{"compound": "Rh(cyclo[C(CH2)CHCHCHCH]) on Rh(211) with an O areal density of 5.6 nm⁻²", "system": "simulation cell of 1.07 nm² in the surface plane", "method": "r2SCAN+rVV10//rev-vdW-DF2", "remark": "the same calculation in rev-vdW-DF2 missed its lab check on clean surfaces; an adsorbate's ring lies on the surface, and has nearly left its metal; the search may have missed a lower arrangement of the layer; the slab's lower magnetic state isn't used; it binds differently on the clean surface", "change in adsorbate binding energy from the clean surface (positive = weakened, negative = strengthened) [eV]": 0.71}
{"compound": "SiH3 adsorbed on Ru(10-15) precovered with 8.9 O per nm²", "system": "1.35 nm² cell", "method": "optB88-vdW//rev-vdW-DF2", "remark": "the same calculation in rev-vdW-DF2 missed its lab check on clean surfaces; the layer rearranges into a higher form than its reference, and a lower one may exist; an adsorbed state may be short-lived; the search may have missed a lower arrangement of the layer", "change in adsorbate binding energy from the clean surface (positive = weakened, negative = strengthened) [eV]": 0.63}
{"compound": "Mo((CH3)3CN)2Cl2 adsorbed on Mo(110) precovered with 11.4 Si per nm²", "system": "simulation cell of 1.75 nm² in the surface plane", "method": "rev-vdW-DF2", "remark": "this method missed its lab check on clean surfaces; the surface itself rearranges; an adsorbed state may be short-lived; it may split as it lands; the clean surface was searched harder than the layer", "change in adsorbate binding energy from the clean surface (positive = weakened, negative = strengthened) [eV]": 3.00}
{"compound": "SiH3N(CH3)2 surface species on the silicon termination of C54-TiSi2(111) with CH3 preadsorbed at an areal density of 8.8 nm⁻²", "system": "simulation cell of 1.36 nm² in the surface plane", "method": "optB88-vdW//rev-vdW-DF2", "remark": "the same calculation in rev-vdW-DF2 missed its lab check on clean surfaces; the surface itself rearranges; an adsorbed state may be short-lived; it may split as it lands; may include a further rebuilding of the surface; it binds differently on the clean surface", "change in adsorbate binding energy from the clean surface (positive = weakened, negative = strengthened) [eV]": 0.47}